[r²SCAN+rVV10] monoclinic Br1 F2 Nd1 [P2_1/m, no. 11]: shear modulus = 27 GPa, Young's modulus = 71 GPa